DFT results

scalar-relativistic PBE0 gives the isolated neutral Br–W diatomic system (lowest-lying state found, measured from the free-atom dissociation limit) (remark: not checked against measurements) an interaction potential at an internuclear distance of 0.8 Å of 530.0 eV, an interaction potential at an internuclear distance of 0.9 Å of 328.0 eV and an interaction potential at an internuclear distance of 1 Å of 207.4 eV.